First-principles data

[r2SCAN] tetragonal Ca₄SbSe₂Cl [I4/mmm] (remark: doubtful): me* = 0.42 m_e
[HSE06+D3] rhombohedral Te [R-3], at a pressure of 1.5 GPa: me* = 0.14 m_e [lab value: Te (P3121) at ambient pressure: electron mass = 0.08 m_e (density-of-states)]
[r2SCAN] tetragonal Li₃SbO₄ [I4/mmm]: me* = 0.63 m_e
[PBEsol] Cu2HgZrS2Te2 [C2], -0.75% uniaxial strain along [001] (remark: doubtful: the gap is so narrow that the bands may be inverted): me* = 0.33 m_e
[r²SCAN+D3(BJ)] monoclinic C₁₃H₁₀N₄O₅ [C2], +3% biaxial strain parallel to (010): me* = 4.20 m_e
[r2SCAN] trigonal cesium indium tin fluoride CsInSnF₆ [P312] (remark: doubtful): me* = 0.99 m_e
[PBEsol] RbYO2 [R-3m], +2.25% shear strain between [11-20] and [1-100] (remark: doubtful): me* = 0.58 m_e
[TASK] rhombohedral potassium magnesium arsenide KMg₄As₃ [R-3m]: me* = 0.37 m_e
[r²SCAN+SOC] rhombohedral CsBiSSe [R3m], +1.6% biaxial strain parallel to (0001): me* = 0.25 m_e
[LDA] C7H6Cl4N2O2 [Cc], at 8 GPa: me* = 1.30 m_e
[HSE06] K2Ti4O9 [C2/m]: me* = 2.39 m_e
[PBEsol+D3(BJ)] monoclinic In₂Ga₄SeS₅ [Cm], [010], [100] shear strain component = +3.6%: me* = 0.17 m_e
[LDA] C10H8 [P21/c] (remark: doubtful): me* = 3.86 m_e
[LDA] monoclinic B₂S₂O₉ [C2]: me* = 1.03 m_e
[LMBJ] triclinic MgLiCuGeSTe₃ [P1]: me* = 0.50 m_e
[HSE06+D3(BJ)] monoclinic C₄H₁₀N₂O₄ [P2₁/c] (remark: doubtful): me* = 4.09 m_e